Crystal & Space group & Case & Functional & Mean density of states in a window of roughly ±0.4 eV centred on E$_{F}$ [states/eV per atom] \\
\hline
IrWO$_{5}$ & Pm & nitrogen on the oxygen site ($\mathrm{N_{O}}$) (next to 1 Ir and 1 W), 1/20 substitution & r2SCAN+SOC & 0.253 \\